First-principles data

Formula  Functional  Remark  Result
R3̄m MgAl₂Se₄ (0001)/Pmmm KAuO₂ (011)  r2SCAN+rVV10 with HSE06 band edges  -  valence offset (film less substrate) 0.57 eV; conduction offset (film less substrate) -0.37 eV
a-Zr₀.₇Al₀.₃O₁.₅₉N₀.₁₈ on a GaN substrate  dielectric-dependent PBE0  a learned potential made the glass  calculated insulator gap 5.112 eV
a-La₀.₉Si₀.₁O₁.₅₅ on a 4H-SiC substrate  dielectric-dependent PBE0  a learned potential made the glass  calculated insulator gap 5.438 eV
TiN on InAlP2(001)  r2SCAN with HSE06 band edges  this method failed a lab check: a barrier's change between two contacts on one III–V crystal; this method failed a lab check: a barrier's change between two nitrides or other such compounds on Si or Ge  electron barrier 1.37 eV; hole barrier 0.87 eV